ZnSe, Se_Zn
functional: r2SCAN with HSE06 band edges
zero phonon line (electron capture at charge +1): 1.74 eV
relaxation energy (electron capture at charge +1): 0.41 eV
mean phonon energy (electron capture at charge +1): 22 meV
classical barrier to nonradiative capture (electron capture at charge +1): 1.08 eV
emission peak if radiative (electron capture at charge +1): 1.33 eV
emission width at 300 K (electron capture at charge +1): 0.35 eV

baddeleyite-type HfO2, (F_O + La_Hf) complex
functional: hybrid DFT (HSE06)
remark: the host may rearrange around F_O–La_Hf(+2)
net spin moment (charge +2): 2 μB

orthorhombic Si2N2O, interstitial Ru (Ru_i) diffusion, +1 charge state, unpaired electrons: 3
functional: DFT (r2SCAN)
migration barrier (along [0 0 1]): 0.60 eV

Bi2OS2 in P4/nmm, no. 129, (100)-oriented surface, top layer Bi2OS2, then Bi2OS2, from the bulk band edges
functional: r2SCAN+rVV10
ionization potential: 5.16 eV

Ga2TeSe2 in I4_1md, no. 109, Se_Ga
functional: r2SCAN+rVV10 with HSE06 band edges
remark: further charges may be stable
unpaired electrons (charge 0): 1
unpaired electrons (charge -1): 0.00
unpaired electrons (charge -2): 1
unpaired electrons (charge -3): 0.00

VO5As in Pnma, no. 62, (101)-oriented surface, top layer O, then V
functional: DFT (r2SCAN)
surface energy: 0.51 J/m2

Ag2SeO3 in P2_1/c, no. 14
functional: DFT (r2SCAN)
formation energy: -0.56 eV/atom
experiment: formation enthalpy -363.44 kJ/mol (298.15 K, solution calorimetry)

3R graphite (C), neutral V_C, carbon-rich environment
functional: r2SCAN+rVV10
formation energy: 8.35 eV
experiment: C (graphite, P63/mmc): vacancy formation energy 7 eV

Ge3(PO4)F3 in R3, (11-20) surface, ending in GeF over O, from the bulk band edges
functional: DFT (r2SCAN)
electron affinity: 2.67 eV

Y0.5Sc1.5O3 in Ia-3, no. 206, random mixed crystal
functional: hybrid DFT (HSE06)
computed band gap: 5.75 eV

In4HgP4S in R3m, no. 160, C_P, Wyckoff site 3a, x = 0, y = 0, z = 0.25
functional: DD-RSH-CAM
remark: further charges may be stable
transition level above valence band (+1/-1): 0.05 eV
transition level below conduction band (+1/-1): 1.18 eV

rutile SnO2 in P42/mnm, Sb on Sn's site next to Ta on Sn's site
functional: hybrid DFT (HSE06)
binding energy (positive if they attract) (Fermi level at the valence band's top): -0.32 eV
binding energy (positive if they attract) (Fermi level at mid-gap): -0.32 eV
binding energy (positive if they attract) (Fermi level at the conduction band's bottom): -0.32 eV
binding energy (positive if they attract) (between neutral defects): -0.32 eV

GeSiS3 in P2_1/c, no. 14
functional: r2SCAN+rVV10 with HSE06 band edges
p type limit above valence band: 0.46 eV
n type limit below conduction band: 1.04 eV

V2Sc2O7 in P-1, no. 2, (001)-oriented surface, top layer ScO, then O and, on the other side, top layer O, then ScO
functional: r2SCAN+U
mean surface energy: 1.00 J/m²
mean tensile surface stress averaged over directions: -1.2 N/m

Ta12Li3O31 in Pm, no. 6, (100)-oriented surface, top layer O, then 2 Ta
functional: DFT (r2SCAN)
work function: 6.49 eV

AlN, (Y_Al + V_N) complex
functional: DFT (r2SCAN)
remark: at or just beyond a band edge in HSE06
transition level above valence band (-2/-3): 5.31 eV